DFT results

With DFT-PBE, we obtain for Nb3Bi (Pm-3n) a density of 10.45 g/cm³, an energy above competing phases of 17 meV/atom, a cohesive energy of 5.86 eV/atom and a states at Fermi level of 0.34 per eV per atom.
With DFT-r2SCAN, we obtain for tetragonal Cl2 K4 O1 (I4/mmm, No. 139) a net moment of 0.0 μB/atom.